DFT results

With one-shot HSE06 on r2SCAN+rVV10 orbitals and geometries, we obtain for an unsupported (101) nanosheet comprising 8 cationic layers of orthorhombic Pca21-HfO₂ (polar axis c, with 1 × (O²⁻ added on the positive face and O²⁻ taken off on the negative face) per 36 Å² cell) (remark: not checked against measurements; the k-mesh can miss a band edge) an electron affinity χ of the positively poled surface, referenced to the bulk conduction band minimum of 1.38 eV and an EA (bulk band edge, negative polar face) of 0.06 eV.

Calculations on a substrate-free Hf₀.₅Zr₀.₅O₂ film 6 cation layers thick, cut parallel to the (110) plane of the tetragonal P42/nmc crystal (indexing cell 3.6 × 3.6 × 5.2 Å, alternate-plane Hf/Zr order, substitution per face: 2 NH for O per 26 Å²) with HSE06 on r2SCAN+rVV10 geometries (remark: not checked against measurements; it may have no barrier to the lower form; sensitive to the arrangement of H; only metastable; the k-mesh can miss a band edge) yield an average bulk-based EA of the two surfaces of 0.76 eV.

With r2SCAN+rVV10, we obtain for a free-standing (110) film of 16 cation layers cut from monoclinic (P21/c) ZrO2 (bare) (remark: not checked against measurements; the k-mesh can miss a band edge) an average bulk-based EA of the two surfaces of 1.98 eV.

With HSE06 on r2SCAN+rVV10 geometries, we obtain for an unsupported 3-cation-layer slab model of the brookite TiO₂ (001) surface (indexing cell: 9.2 × 5.4 × 5.1 Å, adsorbates: none) (remark: not checked against measurements; it may have no barrier to the lower form; only metastable; the k-mesh can miss a band edge) an average bulk-based EA of the two surfaces of 4.33 eV.